Simulation summary

Li4Fe3Cr3Sb2O16 (Cm) was studied in DFT (r2SCAN), where its computed band gap Eg equals 1.1 eV. beta-zirconium nitride iodide was studied in evGW0, where its computed band gap Eg equals 2.1 eV. Within hybrid DFT (HSE06), orthorhombic RbYCdS₃ (Cmcm) is found to have a computed band gap Eg of 3.7 eV. rhombohedral Zr₄CN₃ (R3̄m) was studied in OFR2, where its computed band gap Eg equals 0.0 eV. BaAg2SiSe4 (I-42m) was studied in hybrid DFT (HSE06), where its computed band gap Eg equals 1.2 eV. Experimentally, BaAg2SiSe4 (I-42m) has a band gap of 1.83 eV (tetragonal). Within DFT (r2SCAN), CdZnS2 (P-4m2) is found to have a computed band gap Eg of 1.9 eV. NaMn(SeO4)2 (C2/m) was studied in hybrid DFT (HSE06), where its computed band gap Eg equals 2.9 eV. Within evGW0, tetragonal Ag₂InGaS₄ (I4̄) is found to have a computed band gap Eg of 2.0 eV. Within r2SCANh, monoclinic Pb₁₆ZrTi₇O₃₂ (Cm) is found to have a computed band gap Eg of 3.6 eV. Within hybrid DFT (HSE06), triclinic (H₃O)₄HfTaF₁₂ (P1̄) is found to have a computed band gap Eg of 2.4 eV. hexagonal MgAl₅ (P6/mmm) was studied in r2SCAN+rVV10, where its computed band gap Eg equals 0.0 eV. Within DFT (r2SCAN), Re5Co2 (R-3m) is found to have a computed band gap Eg of 0.0 eV. orthorhombic Cu₂CdSiSe₃S (Pmn2₁) was studied in hybrid DFT (HSE06), where its computed band gap Eg equals 1.9 eV. LiV3O8 (P21/m) was studied in DFT (r2SCAN), where its computed band gap Eg equals 2.1 eV. TlSe-type thallium indium ditelluride was studied in hybrid DFT (HSE06), where its computed band gap Eg equals 1.1 eV. Measurements on it find a band gap of 0.86 eV (indirect). tetragonal Pd₄Ag₄Au (I4/mmm) was studied in DFT (r2SCAN), where its computed band gap Eg equals 0.0 eV. monoclinic Ti₅Bi (P2₁/m) was studied in r2SCAN+rVV10, where its computed band gap Eg equals 0.0 eV. Within hybrid DFT (HSE06), alpha-silver gallium oxide is found to have a computed band gap Eg of 2.0 eV. Experiment gives AgGaO2 (R-3m) a band gap of 2.38 eV (α, delafossite). Within DD-r2SCANH with spin-orbit coupling, AuAsO4 (C2/c) is found to have a computed band gap Eg of 4.8 eV. Within hybrid DFT (HSE06), orthorhombic KNaBi₂Ti₄O₁₂ (Amm2) is found to have a computed band gap Eg of 4.0 eV. Within HSE06+D3, trigonal Bi₄GeSe₇ (P3̄m1) is found to have a computed band gap Eg of 0.6 eV. Within HSE06+D3, monoclinic Ge(TeO₃)₂ (P2₁/c) is found to have a computed band gap Eg of 5.3 eV. Within DD-r2SCANH with spin-orbit coupling, monoclinic Ag₂HgSiTe₃S (Cm) is found to have a computed band gap Eg of 1.1 eV. Within hybrid DFT (HSE06), CaCuF4 (I4/mcm) is found to have a computed band gap Eg of 5.6 eV.